First-principles data

| Compound | Symmetry | Case | Theory | Remark | Result |
|---|---|---|---|---|---|
| Li2UMo2O10 | P-1 | holes | r²SCAN + spin-orbit coupling | The holes are so heavy that they may hop rather than move in bands, which the calculation assumes | Seebeck coefficient α for a doping density of 1e+18/cm³ at 300 K 779 μV/K; Seebeck coefficient α for a doping density of 1e+19/cm³ at 300 K 581 μV/K; Seebeck coefficient α for a doping density of 1e+20/cm³ at 300 K 382 μV/K; Seebeck coefficient α for a doping density of 1e+21/cm³ at 300 K 177 μV/K |
| BaO2 | Cmce, No. 64 | electrons as charge carriers | HSE06 + spin-orbit coupling | - | Seebeck coefficient α for a doping density of 1e+18/cm³ at 300 K -644 μV/K; Seebeck coefficient α for a doping density of 1e+19/cm³ at 300 K -446 μV/K; Seebeck coefficient α for a doping density of 1e+20/cm³ at 300 K -255 μV/K; Seebeck coefficient α for a doping density of 1e+21/cm³ at 300 K -101 μV/K |
| La6Al2GeS14 | P3, No. 143 | electrons as charge carriers | r²SCAN + spin-orbit coupling | - | Seebeck coefficient α for a doping density of 1e+18/cm³ at 300 K -677 μV/K; Seebeck coefficient α for a doping density of 1e+19/cm³ at 300 K -479 μV/K; Seebeck coefficient α for a doping density of 1e+20/cm³ at 300 K -280 μV/K; Seebeck coefficient α for a doping density of 1e+21/cm³ at 300 K -82 μV/K |
| Bi6GeSe10 | R-3m | holes | HSE06 + spin-orbit coupling | - | Seebeck coefficient α for a doping density of 1e+18/cm³ at 300 K 278 μV/K; Seebeck coefficient α for a doping density of 1e+19/cm³ at 300 K 122 μV/K; Seebeck coefficient α for a doping density of 1e+20/cm³ at 300 K 117 μV/K; Seebeck coefficient α for a doping density of 1e+21/cm³ at 300 K 39 μV/K |
| K2CuVS4 | Fddd, No. 70 | holes | r²SCAN + spin-orbit coupling | The undoped crystal's own electrons and holes change the coefficient by 10 μV/K or more up to 10¹⁸ per cm³ at 900 K, and the second set's often at heavier doping and lower temperature too. Those values hang on the gap, and on giving electrons and holes the same relaxation time. r2SCAN usually makes a gap too narrow. HSE06 gives these bands a gap of 2.29 eV | Seebeck coefficient α for a doping density of 1e+18/cm³ at 300 K 670 μV/K; Seebeck coefficient α for a doping density of 1e+19/cm³ at 300 K 472 μV/K; Seebeck coefficient α for a doping density of 1e+20/cm³ at 300 K 277 μV/K; Seebeck coefficient α for a doping density of 1e+21/cm³ at 300 K 105 μV/K |
| ordered Sc0.25Al0.75N | Cm, No. 8 | electrons as charge carriers | HSE06 + spin-orbit coupling | - | Seebeck coefficient α for a doping density of 1e+18/cm³ at 300 K -348 μV/K; Seebeck coefficient α for a doping density of 1e+19/cm³ at 300 K -163 μV/K; Seebeck coefficient α for a doping density of 1e+20/cm³ at 300 K -50 μV/K; Seebeck coefficient α for a doping density of 1e+21/cm³ at 300 K -59 μV/K |
| La2AuP2O | C2/m | electrons | r²SCAN + spin-orbit coupling | The undoped crystal's own electrons and holes change the coefficient by 10 μV/K or more up to 10¹⁹ per cm³ at 300 K, up to 10²⁰ at 600 K and up to 10²⁰ at 900 K, and the second set's often at heavier doping and lower temperature too. Those values hang on the gap, and on giving electrons and holes the same relaxation time. r2SCAN usually makes a gap too narrow. HSE06 gives these bands a gap of 0.18 eV | Seebeck coefficient α for a doping density of 1e+18/cm³ at 300 K -60 μV/K; Seebeck coefficient α for a doping density of 1e+19/cm³ at 300 K -107 μV/K; Seebeck coefficient α for a doping density of 1e+20/cm³ at 300 K -130 μV/K; Seebeck coefficient α for a doping density of 1e+21/cm³ at 300 K -35 μV/K |
| Sr3Ga2As4 | C2/c, No. 15 | holes | r²SCAN + spin-orbit coupling | - | Seebeck coefficient α for a doping density of 1e+18/cm³ at 300 K 364 μV/K; Seebeck coefficient α for a doping density of 1e+19/cm³ at 300 K 180 μV/K; Seebeck coefficient α for a doping density of 1e+20/cm³ at 300 K 60 μV/K; Seebeck coefficient α for a doping density of 1e+21/cm³ at 300 K 22 μV/K |
| NdN | Fm-3m | holes | DFT-HSE06 | - | Seebeck coefficient α for a doping density of 1e+18/cm³ at 300 K 519 μV/K; Seebeck coefficient α for a doping density of 1e+19/cm³ at 300 K 324 μV/K; Seebeck coefficient α for a doping density of 1e+20/cm³ at 300 K 153 μV/K; Seebeck coefficient α for a doping density of 1e+21/cm³ at 300 K 73 μV/K |
| Sr2PdO3 | Immm, No. 71 | electrons as charge carriers | r²SCAN + spin-orbit coupling | The undoped crystal's own electrons and holes change the coefficient by 10 μV/K or more up to 10¹⁹ per cm³ at 600 K and up to 10²⁰ at 900 K, and the second set's often at heavier doping and lower temperature too. Those values hang on the gap, and on giving electrons and holes the same relaxation time. r2SCAN usually makes a gap too narrow. HSE06 gives these bands a gap of 2.03 eV | Seebeck coefficient α for a doping density of 1e+18/cm³ at 300 K -602 μV/K; Seebeck coefficient α for a doping density of 1e+19/cm³ at 300 K -404 μV/K; Seebeck coefficient α for a doping density of 1e+20/cm³ at 300 K -212 μV/K; Seebeck coefficient α for a doping density of 1e+21/cm³ at 300 K -47 μV/K |
| ordered CdSiAs1.5P0.5 | C2, No. 5 | electrons as charge carriers | r²SCAN + spin-orbit coupling | - | Seebeck coefficient α for a doping density of 1e+18/cm³ at 300 K -273 μV/K; Seebeck coefficient α for a doping density of 1e+19/cm³ at 300 K -141 μV/K; Seebeck coefficient α for a doping density of 1e+20/cm³ at 300 K -86 μV/K; Seebeck coefficient α for a doping density of 1e+21/cm³ at 300 K -46 μV/K |
| Sr4Al6WO16 | I-43m, No. 217 | electrons as charge carriers | r²SCAN + spin-orbit coupling | - | Seebeck coefficient α for a doping density of 1e+18/cm³ at 300 K -419 μV/K; Seebeck coefficient α for a doping density of 1e+19/cm³ at 300 K -227 μV/K; Seebeck coefficient α for a doping density of 1e+20/cm³ at 300 K -77 μV/K |
| LiYSe2 | R-3m, No. 166 | holes | HSE06 + spin-orbit coupling | - | Seebeck coefficient α for a doping density of 1e+18/cm³ at 300 K 508 μV/K; Seebeck coefficient α for a doping density of 1e+19/cm³ at 300 K 312 μV/K; Seebeck coefficient α for a doping density of 1e+20/cm³ at 300 K 139 μV/K; Seebeck coefficient α for a doping density of 1e+21/cm³ at 300 K 40 μV/K |
| ordered Ba0.5Ca0.5ZrO3 | Imm2, No. 44 | electrons as charge carriers | r²SCAN + spin-orbit coupling | - | Seebeck coefficient α for a doping density of 1e+18/cm³ at 300 K -543 μV/K; Seebeck coefficient α for a doping density of 1e+19/cm³ at 300 K -348 μV/K; Seebeck coefficient α for a doping density of 1e+20/cm³ at 300 K -181 μV/K; Seebeck coefficient α for a doping density of 1e+21/cm³ at 300 K -80 μV/K |
| Ca2Zn2P3 | C2/m, No. 12 | holes | r²SCAN + spin-orbit coupling | The undoped crystal's own electrons and holes change the coefficient by 10 μV/K or more up to 10¹⁸ per cm³ at 600 K and up to 10¹⁹ at 900 K, and the second set's often at heavier doping and lower temperature too. Those values hang on the gap, and on giving electrons and holes the same relaxation time. r2SCAN usually makes a gap too narrow. HSE06 gives these bands a gap of 0.98 eV | Seebeck coefficient α for a doping density of 1e+18/cm³ at 300 K 486 μV/K; Seebeck coefficient α for a doping density of 1e+19/cm³ at 300 K 289 μV/K; Seebeck coefficient α for a doping density of 1e+20/cm³ at 300 K 110 μV/K; Seebeck coefficient α for a doping density of 1e+21/cm³ at 300 K 11 μV/K |
| TmBi2O4Cl | P4/mmm, No. 123 | electrons as charge carriers | DFT-HSE06 | - | Seebeck coefficient α for a doping density of 1e+18/cm³ at 300 K -334 μV/K; Seebeck coefficient α for a doping density of 1e+19/cm³ at 300 K -152 μV/K; Seebeck coefficient α for a doping density of 1e+20/cm³ at 300 K -42 μV/K |